DFT results

Task: estimate the r2SCAN+rVV10 result for TlHgBrF2 (space group P21/m).
Answer: electron effective mass at 6° from the c axis 0.42 m_0, electron mass in a direction 6° away from the perpendicular to the b–c plane 0.66 m_0 and electron effective mass along b 0.78 m_0

Task: estimate the r2SCAN result for triclinic Sr₆Ta₂O₁₁ (space group P1, #1).
Answer: electron effective mass at 3° from the c axis 0.64 m_0, electron m* at 3° relative to [1−10] 0.75 m_0 and electron m* at 7° relative to [110] 0.81 m_0